First-principles data

formula & space group & system & functional & remark & result & experimental value \\
\hline
La2TeO6 & R-3 & - & PBEsol & - & formation energy -2.5 eV per atom & - \\
ordered Ga0.5Al0.5As & Pm, #6 & - & WC & doubtful: it includes the strain energy of another functional's geometry & ΔE relative to the Cm configuration 0.408 meV/atom & - \\
Mn2SrBaO6 & P6_3/mmc, #194 & +3% (0001) biaxial strain, out-of-plane dimension fixed & PBEsol & not the ground state & magnetization M 0.6 μB/atom & - \\
TlAuTe2 & I-4m2, #119 & with the lattice vectors of AgTlTe2 & PBE+SOC & doubtful & density of states N(E) averaged over approximately E_F ± 0.2 eV 0.457 states/eV per atom & - \\
MoHfO5 & I4mm, #107 & with the lattice vectors of WMoO5 & PBEsol & - & calculated electronic band gap 1.1 eV & - \\
Co3Pd & C2/m & spins ferromagnetic & r2SCAN & doubtful: it includes the strain energy of another functional's geometry & formation energy 0.1 eV per atom & - \\
GaInSc2O6 & R3, #146 & under biaxial strain of +0.5% in the (0001) plane & HSE06 & - & calculated smallest valence-to-conduction band gap at the same k-point 4.601 eV & - \\
Ga6P5As & C222 & - & r2SCAN & - & formation energy -0.5 eV per atom & - \\
ordered In0.125Ga0.875Se & P3m1, #156 & strained +2.4% in shear between [1-100] and [0001] & r2SCAN+D3(BJ) & - & directional harmonic mean hole mass ⟨1/m_h*⟩⁻¹ 0.314 m₀; strain energy E_s 0.443 meV/atom; σ_shear 0.229 GPa & - \\
NiPt2TiSi4 & Pm, #6 & under biaxial strain of +2.4% in the (010) plane & PBE & - & maximum first-shell bond length around nickel 2.975 Å; strain perpendicular to the (010) plane -3.634 % & - \\
omeiite (OsAs2) & Pnnm & - & LDA & - & modulus of rigidity (Hill average) 130.9 GPa; Hill-averaged Young's modulus 320.1 GPa; Voigt-Reuss-Hill Poisson ratio ν_VRH 0.223; isotropic aggregate V_P 5.705 km s⁻¹; transverse elastic wave velocity in the polycrystal 3.407 km s⁻¹ & - \\
ordered Sc0.25In0.75N & Pm-3m, #221 & - & HSE06 & - & calculated smallest valence-to-conduction band gap at the same k-point 1.915 eV & - \\
CSi3 & P-4m2, #115 & - & PBEsol & - & density 2.742 g/cm3; avg. NN distance r_NN 2.052 Å; lattice parameter a 3.413 Å; lattice parameter c 5.007 Å; average distance from the C site to its 4 nearest neighbors 1.978 Å & - \\
cubic BP & - & -1.5% strain applied along the [111] axis & PBE+D3(BJ) & - & static ε_r 9 & unstrained BP (zincblende, F-43m): static permittivity = 11 (300 K) \\
ordered PbSe0.5Te0.5 & R-3m, #166 & - & PBEsol & - & atomic volume 31 Å^3/atom & - \\
Pd2SeTe & - & sheet & PBEsol & doubtful & formation energy -0.1 eV per atom & - \\